Simulation summary

compound & space group & system & functional & remark & result \\
\hline
wurtzite AlN & P6$_{3}$mc & $\mathrm{Li_{Al}}$–$\mathrm{C_{N}}$ pair, charge 0, spin 1/2, about Cs symmetry, nucleus: Al with 3 N at 1.87 to 1.89 Å and 1 C at 2.21 Å, 2.21 Å from the atom with the most spin, mean of 2 alike & DD-PBE0 on HSE06 geometries & this charge is never the stable one; the isotropic part lacks core polarization & isotropic ²⁷Al hyperfine coupling a 23.7 MHz; axial ²⁷Al hyperfine coupling b (A∥ = a + 2b) 9.37 MHz \\
diffusion of the pair of substitutional W and a vacancy on Ni sites along the Σ3 (111)[1-10] symmetric tilt grain boundary in CsCl-type NiAl & - & - & PBEsol & not checked against measurements & segregation energy from the same defect in bulk NiAl (negative if bound) -0.57 eV \\
4H-SiC & P63mc & Mg on Si's site next to interstitial O, 4H polytype, charge -2, on the Si site with 4 C at 1.88 to 1.89 Å and the C site with 4 Si at 1.88 to 1.90 Å & r2SCAN & such values missed their lab check & initial-state C 1s binding-energy shift from the perfect crystal (one atom 1.6 Å from the defect's centre) -1.20 eV; initial-state C 1s binding-energy shift from the perfect crystal (one atom 2.3 Å from the defect's centre, the lower in value of 2 sorts there) -2.06 eV; initial-state C 1s binding-energy shift from the perfect crystal (one atom 2.3 Å from the defect's centre, the higher in value of 2 sorts there) -1.90 eV; initial-state Si 2p binding-energy shift from the perfect crystal (one atom 2.5 Å from the defect's centre) -0.64 eV; initial-state Si 2p binding-energy shift from the perfect crystal (one atom 2.8 Å from the defect's centre, the 3rd highest in value of 3 sorts there) -1.41 eV; initial-state Si 2p binding-energy shift from the perfect crystal (one atom 2.8 Å from the defect's centre, the 2nd highest in value of 3 sorts there) -1.33 eV \\
Ga-Zn-O in the amorphous phase (Ga:Zn at. ratio 1:1) & - & Zn atom (bonded to 4 O; 3.71 Å from the defect) at an O vacancy (charge 0; the missing O was bonded to 2 Ga and 1 Zn; nearest metals Ga at 1.7 Å, Zn at 1.9 Å, Ga at 2.9 Å, Ga at 3.0 Å and Ga at 3.6 Å) & r2SCAN & not checked against measurements; a learned potential made the glass; includes a lasting rearrangement of the glass; with the core hole its sign may differ & initial-state Zn 1s binding-energy shift (relative to its element's mean in the defect-free film) 0.23 eV; initial-state Zn 1s binding-energy shift (relative to the same atom without the defect) 0.49 eV \\
free-standing ($\bar{1}$11) slab of monoclinic (P21/c) HfO$_{2}$ with 6 cation layers & - & bare slab, 1 Be_Hf + 1 V_O per 44 Å² cell, Be in the 2nd cation layer & one-shot HSE06 on r2SCAN+rVV10 orbitals and geometries & not checked against measurements; includes a move of the O vacancy to the surface; the k-mesh can miss a band edge & electron affinity (face near the dopants) 1.84 eV \\
a bilayer of GaSe-type GaInS2 (S-In-Ga-S from the bottom) on GaSe-type GaInS2 (S-Ga-In-S from the bottom) sliding from AbbA BccB to AbbA CaaC stacking & - & sites lettered from the bottom, anions in capitals & HSE06-D3(BJ) on r2SCAN+rVV10 geometries & not checked against measurements & change in the electrostatic potential step (vacuum above minus below) -7.0 mV; switchable 2D polarization (half the magnitude of the change in the vertical dipole per area) 0.031 pC/m \\
hydroxylated monoclinic ZrO2(001), with 7.5 bridging OH per nm², after adsorbing 1.9 HF per nm² & - & reaction HF(g) → HF(surface, split or whole), 1.07 nm² cell & (RPA+rSE)@PBEsol//r2SCAN+rVV10 & not checked against measurements; rSE may overbind here & mean reaction energy (from zero up to this coverage) -1.64 eV \\
Si–N bond cleavage by aqueous H$_{2}$F$_{3}$⁻ in the silicon nitride cluster model Si(NH$_{2}$)$_{2}$(OH)-N(SiH$_{3}$)$_{2}$ & - & extra explicit waters: 3, etchant: 1 M, mechanism: associative, path: alternative to the lowest found & ωB97M-V/C-PCM//B3LYP-D4 & this method missed its lab check; the vibrations don't confirm a saddle; ωB97M-V's Si-N barriers are far below those from measured etch rates & Gibbs energy barrier at 25 °C (largest rise from the reactants or any minimum reached first) 86.4 kJ/mol \\